Simulation summary

With rev-vdW-DF2, we obtain for the reaction Ru(chd)(CO)3* → Ru(cyclo[CH2CHCHCHCHCH])(CO)3* + H* on Ru(0001) precovered with 7.5 CO per nm² (1.59 nm² cell, chd: 1,3-cyclohexadiene) (remark: the barrier may be too high, as the path starts above the reactants' lowest state) a dTS(C-H), breaking bond of 1.43 Å, a ν_imag of the transition state (magnitude, slab frozen) of 567 cm^-1, a net atomic Bader charges summed over the adsorbate in the transition state of -0.53 e and a ZPE correction to the forward barrier of -0.17 eV.